AlInPd6Ba2 in No. 12; DFT-r2SCAN; EFG tensor eigenvalue V_zz for Ba 1.68 ×10²¹ V/m²; electric field gradient asymmetry η at the barium nucleus 0.19; absolute value of eQV_zz/h at the barium nucleus 9.56 MHz; highest nuclear quadrupole resonance frequency of barium 4.81 MHz; EFG tensor eigenvalue V_zz for In -23.2 ×10²¹ V/m²; electric field gradient asymmetry η at the indium nucleus 0.18
nitinol in No. 62; DFT-r2SCAN; EFG tensor eigenvalue V_zz for Ti 3.49 ×10²¹ V/m²; electric field gradient asymmetry η at the titanium nucleus 0.85; absolute value of eQV_zz/h at the titanium nucleus 20.9 MHz; highest nuclear quadrupole resonance frequency of titanium 4.12 MHz; EFG tensor eigenvalue V_zz for Ni 3.05 ×10²¹ V/m²; electric field gradient asymmetry η at the nickel nucleus 0.40
C14H28Cu2O20 in No. 2; r2SCAN+rVV10; EFG tensor eigenvalue V_zz for Cu -17.2 ×10²¹ V/m²; electric field gradient asymmetry η at the copper nucleus 0.44; absolute value of eQV_zz/h at the copper nucleus 91.7 MHz; highest nuclear quadrupole resonance frequency of copper 47.3 MHz
Al2Au4CuMg in No. 166; DFT-r2SCAN; EFG tensor eigenvalue V_zz for Mg -0.05 ×10²¹ V/m²; electric field gradient asymmetry η at the magnesium nucleus 0.00; absolute value of eQV_zz/h at the magnesium nucleus 0.256 MHz; highest nuclear quadrupole resonance frequency of magnesium 0.077 MHz; EFG tensor eigenvalue V_zz for Cu -0.26 ×10²¹ V/m²; electric field gradient asymmetry η at the copper nucleus 0.00